Q: What does PBEsol + Landauer transport give for the MnP-type NiSi (101) twin boundary with Cl in place of Si (0.99 solutes per nm² of boundary) (remark: the same calculation in r2SCAN missed its lab check on pure metals' clean boundaries; a lower structure may exist; may not be converged)?
A: The solute contribution to the specific grain boundary resistance is 0.39 fΩ m², the areal resistance is 2.00 fΩ m², the average reflection probability R is 55.8 % and the Landauer conductance per unit cross-sectional area is 0.2792 ×10¹⁵ S/m².